DFT results

Compound  Symmetry  Theory  Remark  Result
Hf2CoPd3Ge3  Amm2  SevenNet-l3i5 (machine-learned potential)  doubtful: it relaxed to a cell whose proportions differ from the given one's by over 8%  Hill-averaged shear modulus G_H 31.23 GPa; Young's modulus (Voigt–Reuss–Hill average) 87.70 GPa; Poisson's ratio (Voigt–Reuss–Hill average) 0.404; aggregate compressional wave velocity V_P 4.237 km s⁻¹; transverse wave speed c_T in a polycrystalline solid 1.698 km s⁻¹; Debye temperature from elastic constants 226.1 K
InSbS2  C2/m, no. 12  PET-OMat-S (machine-learned potential)  -  Hill-averaged shear modulus G_H 14.18 GPa; Young's modulus (Voigt–Reuss–Hill average) 37.03 GPa; Poisson's ratio (Voigt–Reuss–Hill average) 0.306; aggregate compressional wave velocity V_P 3.348 km s⁻¹; transverse wave speed c_T in a polycrystalline solid 1.770 km s⁻¹; Debye temperature from elastic constants 195.0 K
Ta2CrAg  P4/mmm, no. 123  MACE-MPA-0 (machine-learned potential)  doubtful: it relaxed to a cell whose proportions differ from the given one's by over 8%  Hill-averaged shear modulus G_H 48.87 GPa; Young's modulus (Voigt–Reuss–Hill average) 129.4 GPa; elastic stiffness coefficient c11 222.6 GPa; elastic stiffness coefficient c12 55.50 GPa; elastic stiffness coefficient c13 100.4 GPa; elastic stiffness coefficient c33 151.1 GPa
YScGa6  P4/mmm, no. 123  PET-MAD-S 1.6 (machine-learned potential)  -  Hill-averaged shear modulus G_H 45.62 GPa; Young's modulus (Voigt–Reuss–Hill average) 109.9 GPa; elastic stiffness coefficient c11 126.5 GPa; elastic stiffness coefficient c12 29.61 GPa; elastic stiffness coefficient c13 30.02 GPa; elastic stiffness coefficient c33 125.4 GPa
LiCuIn2Se4  I-42m  MACE-MPA-0 (machine-learned potential)  -  Hill-averaged shear modulus G_H 16.23 GPa; Young's modulus (Voigt–Reuss–Hill average) 42.72 GPa; elastic stiffness coefficient c11 50.93 GPa; elastic stiffness coefficient c12 33.99 GPa; elastic stiffness coefficient c13 31.83 GPa; elastic stiffness coefficient c33 51.75 GPa
Mg2Hg2Zn3CuS8  Pm, no. 6  PET-OMAD-S (machine-learned potential)  -  Hill-averaged shear modulus G_H 20.93 GPa; Young's modulus (Voigt–Reuss–Hill average) 56.70 GPa; Poisson's ratio (Voigt–Reuss–Hill average) 0.355; aggregate compressional wave velocity V_P 4.424 km s⁻¹; transverse wave speed c_T in a polycrystalline solid 2.099 km s⁻¹; Debye temperature from elastic constants 254.4 K
BaMgTe2  P4/mmm, no. 123  vdW-DF-C09  -  Hill-averaged shear modulus G_H 20.96 GPa; Young's modulus (Voigt–Reuss–Hill average) 53.31 GPa; elastic stiffness coefficient c11 64.25 GPa; elastic stiffness coefficient c12 37.66 GPa; elastic stiffness coefficient c13 13.40 GPa; elastic stiffness coefficient c33 92.77 GPa
TiFePd2  I4/mmm, no. 139  EAM (force field)  -  Hill-averaged shear modulus G_H 41.95 GPa; Young's modulus (Voigt–Reuss–Hill average) 115.4 GPa; elastic stiffness coefficient c11 177.2 GPa; elastic stiffness coefficient c12 144.0 GPa; elastic stiffness coefficient c13 138.4 GPa; elastic stiffness coefficient c33 186.9 GPa
Fe7Co  I4/mmm, no. 139  PBEsol  -  Hill-averaged shear modulus G_H 100.1 GPa; Young's modulus (Voigt–Reuss–Hill average) 258.4 GPa; elastic stiffness coefficient c11 352.3 GPa; elastic stiffness coefficient c12 110.2 GPa; elastic stiffness coefficient c13 154.6 GPa; elastic stiffness coefficient c33 302.6 GPa
Fe4CoAl2  R-3m, no. 166  MACE-MPA-0 (machine-learned potential)  -  Hill-averaged shear modulus G_H 85.17 GPa; Young's modulus (Voigt–Reuss–Hill average) 215.1 GPa; elastic stiffness coefficient c11 294.0 GPa; elastic stiffness coefficient c12 105.3 GPa; elastic stiffness coefficient c13 66.04 GPa; elastic stiffness coefficient c33 299.1 GPa
Zn2Ge2PAs3  Amm2, no. 38  PET-OMat-S (machine-learned potential)  -  Hill-averaged shear modulus G_H 30.62 GPa; Young's modulus (Voigt–Reuss–Hill average) 78.08 GPa; Γ-point frequency of the computational cell's topmost phonon branch 342.5 cm^-1; relative energy E_rel (reference: C2 ordering) 53.71 meV per atom; Poisson's ratio (Voigt–Reuss–Hill average) 0.275; aggregate compressional wave velocity V_P 4.529 km s⁻¹
SnSeS  P-4m2  rev-vdW-DF2  -  Hill-averaged shear modulus G_H 12.68 GPa; Young's modulus (Voigt–Reuss–Hill average) 33.03 GPa; elastic stiffness coefficient c11 83.78 GPa; elastic stiffness coefficient c12 9.09 GPa; elastic stiffness coefficient c13 18.78 GPa; elastic stiffness coefficient c33 25.07 GPa
CoPdZnO4  Imma, no. 74  PET-OMat-S (machine-learned potential)  -  Hill-averaged shear modulus G_H 53.76 GPa; Young's modulus (Voigt–Reuss–Hill average) 145.0 GPa; Poisson's ratio (Voigt–Reuss–Hill average) 0.348; aggregate compressional wave velocity V_P 5.981 km s⁻¹; transverse wave speed c_T in a polycrystalline solid 2.885 km s⁻¹; Debye temperature from elastic constants 436.4 K
C6H4F4Br2N2  P-1, no. 2  rVV10  -  Hill-averaged shear modulus G_H 6.51 GPa; Young's modulus (Voigt–Reuss–Hill average) 16.86 GPa; Poisson's ratio (Voigt–Reuss–Hill average) 0.294
Mn3GeN2  P63/mmc  MACE-MPA-0 (machine-learned potential)  -  Hill-averaged shear modulus G_H 49.05 GPa; Young's modulus (Voigt–Reuss–Hill average) 120.8 GPa; elastic stiffness coefficient c11 156.2 GPa; elastic stiffness coefficient c12 32.92 GPa; elastic stiffness coefficient c13 32.84 GPa; elastic stiffness coefficient c33 163.9 GPa
Li3YAs2  P-3m1, no. 164  SevenNet-l3i5 (machine-learned potential)  -  Hill-averaged shear modulus G_H 35.68 GPa; Young's modulus (Voigt–Reuss–Hill average) 88.20 GPa; elastic stiffness coefficient c11 111.2 GPa; elastic stiffness coefficient c12 29.15 GPa; elastic stiffness coefficient c13 28.98 GPa; elastic stiffness coefficient c33 104.5 GPa